Calculated properties

Crystal; Space group; Case; Functional; Result
Al₄Fe₅Si(105) surface; P4/mmm, No. 123; -; DFT (r2SCAN); work function φ 4.7 eV
CuHfSi₂(113) surface; P4/nmm, No. 129; -; r2SCAN+rVV10; work function φ 4.2 eV
Cu3PSe4; Pmn21; -; r2SCAN+rVV10; magnetization M 0.0 μB/atom
Ce₇O₆Se₁₂Ti₄; Cm, No. 8; -; DFT (r2SCAN); ΔHf -2.5 eV per atom
tetragonal zirconium oxysulfide; P4/nmm, No. 129; gap: HSE06, wavelength: 589, thickness: 500; DFT (r2SCAN); calculated Kane energy at the minimum direct band gap 0.00 eV
AlAsGa₂Te₃; Cm, No. 8; -; r2SCAN+rVV10; "crystallographic density Dx 5.20 g/cm^3; formation energy ΔEcp relative to the most competing phases 24 meV/atom; cohesive energy (E_coh) 3.32 eV per atom"
Ce₄CuF₂₄Na₄Rb₇; P1, No. 1; -; r2SCAN+U; "modulus of rigidity (G) 13 GPa; Young's modulus E 34 GPa"
Al₂BiSe₄; P4/nnc, No. 126; -; r2SCANh; "calculated smallest direct band-gap energy Eg,dir 3.18 eV; calculated band-gap energy (incl. SOC) 2.22 eV; crystallographic density Dx 4.93 g/cm^3; formation energy ΔEcp relative to the most competing phases -49 meV/atom"
GaInSe₄Zn; I4̄, No. 82; -; r2SCAN+rVV10; "crystallographic density Dx 5.27 g/cm^3; formation energy ΔEcp relative to the most competing phases 2 meV/atom; cohesive energy (E_coh) 3.34 eV per atom"
HoGaGe; P63/mmc; -; DFT (r2SCAN); "crystallographic density Dx 8.48 g/cm^3; formation energy ΔEcp relative to the most competing phases 63 meV/atom; density of states at the Fermi energy 0.26 per eV per atom"
BiAsTeSe2; R3m; neutral As vacancy, As-rich; r2SCAN+rVV10; formation energy E_f 1.4 eV
CaGe₂Pt(101) surface; Immm, No. 71; -; DFT (r2SCAN); work function φ 3.2 eV
Al₂O₅Sr₂; Ima2, No. 46; native Al interstitial; r2SCAN, against HSE06's band edges; depth ΔE of the deepest defect level from the closer of Ec and Ev 0.98 eV
Mg₂N₃V; C2/c, No. 15; -; DFT (r2SCAN); ΔHf -1.0 eV per atom
Cu₂In₂MgS₅; Cm, No. 8; -; DFT (r2SCAN); bulk elastic modulus 70 GPa
As₄Fe₄LaRb; P4/mmm, No. 123; -; DFT (r2SCAN); volume 21 A^3/atom
ZnCN2; I-42d; -; an optimally tuned hybrid (PBE-based, with a spin-orbit correction); calculated lowest direct band gap minus fundamental band gap from the optimally tuned hybrid 0.40 eV
B₂Ta₃; P4/mbm, No. 127; -; DFT-PBEsol; magnetization M 0.0 μB/atom
B₂Co₉Ge₄; I4̄2m, No. 121; Ne interstitial; DFT (r2SCAN); "relaxation volume of one Ne interstitial 25.5 Å3; change in total magnetization of the cell upon insertion of one Ne atom 5.36 Bohr magnetons"
OSe₃Te; P1, No. 1; -; r2SCAN+rVV10; "crystallographic density Dx 4.94 g/cm^3; formation energy ΔEcp relative to the most competing phases 111 meV/atom; cohesive energy (E_coh) 2.92 eV per atom"
ZnGeO₃ (zinc metagermanate); C2/c, No. 15; -; DD-RSH-CAM with spin-orbit coupling; calculated lowest direct band-to-band transition energy minus band gap in DD-RSH-CAM 0.17 eV
Nb₃Te₂(001) surface; I4/mmm, No. 139; sites: 1; RPA, on RPBE's structures; adsorption energy ΔE_ads of Cl at the random-phase approximation (RPA) level 0.34 eV
Nb₂TaW₂; Cmcm, No. 63; -; DFT (r2SCAN); volume 17 A^3/atom
AsAu₅Pd₆(113) surface; P4mm, No. 99; slab: large; the study of adsorption in BEEF-vdW (on RPBE's structures); "BEEF-vdW ensemble uncertainty in the H adsorption energy 0.11 eV; BEEF-vdW ensemble standard deviation of the OOH adsorption energy 0.42 eV; BEEF-vdW error estimate for the adsorption energy of H relative to that of OOH 0.40 eV"